{"compound": "hexagonal Ru", "space_group": "#194", "system": "Cl_i, additional low-lying site, Cl in 4-fold Ru coordination, offset by 1.50 Å from the nearest unrelaxed Ru position", "method": "r²SCAN", "shortest Cl-Ru interatomic distance [Å]": 2.05}